DFT results

CuZnScSe₃ in Cm, No. 8 / PET-OMat-S+D3(BJ) (machine-learned potential) (remark: without LO-TO splitting) / highest-frequency Γ mode without LO–TO splitting 294 1/cm
RaMgAsH in P3m1, No. 156 / PBEsol / V/N 23.0 A^3/atom
Al₂BP₂As in P3m1, No. 156, -1.5% (101̄0) biaxial strain / r2SCAN / V/N 17.9 A^3/atom
LiNbRhGa in F-43m / MS-B86bl / ΔHf -0.55 eV per atom
Zn₆S₂Te₃Se in P1, No. 1 / r2SCAN / V/N 24.3 A^3/atom
Ti₃PtN in Pm3̄m, No. 221 / r2SCAN (remark: doubtful; without LO-TO splitting) / highest-frequency Γ mode without LO–TO splitting 669 1/cm
AlBN₂ in Pmc2₁, No. 26 / PBEsol on HSE06 bands + spin-orbit coupling / direction-averaged μe at 300 K 97.77 cm²/Vs / hole mobility at 300 K averaged over x, y and z 57.21 cm²/Vs
Ta₂W₂Mo in I4mm, No. 107 / HSE06 / ΔHf -0.15 eV per atom
TiIrPdCu in F4̄3m, No. 216 / PBEsol (remark: without LO-TO splitting) / highest-frequency Γ mode without LO–TO splitting 237 1/cm
K2RbOBr in P4/mmm / PBEsol / crystal density 2.940 g/cm3 / mean nearest-neighbour (NN) spacing 2.831 angstrom / a 5.173 angstrom / c lattice constant 5.478 angstrom / average of the 2 shortest interatomic distances from the Rb site 2.739 angstrom
BaAu₃Ga₂ in P6/mmm, No. 191 / MACE-MPA-0 (machine-learned potential) / V/N 22.4 A^3/atom
Zr₃As₄ in I4̄3d, No. 220 / rSCAN / calculated energy band gap 0.00 eV
MgCN2 in P63/mmc, +1.5% shear strain between [1-100] and [11-20] / B1WC / calculated energy band gap 4.85 eV
CsNO3 in Pmmn, -1% biaxial strain in the (100) plane / SOGGA / E(ε) − E(0) 0.883 meV per atom / ⟨σ∥⟩ (tension positive) -0.549 GPa
ScKTe₂ in R3m, No. 160 / r2SCAN / hole eff. mass (directional harmonic avg.) 0.360 m_e
HfZr₃V₄Ge₄ in I4mm, No. 107 / PET-OMat-S (machine-learned potential) / shear modulus (VRH average) 45.32 GPa / E_Hill 123.3 GPa / Γ-point frequency of the computational cell's topmost phonon branch 293.1 1/cm / mixing energy relative to HfVGe and ZrVGe in the P4/nmm structure 0.418 meV per atom / ν (Hill average) 0.361 / speed of sound (longitudinal, polycrystalline) 5.183 km/s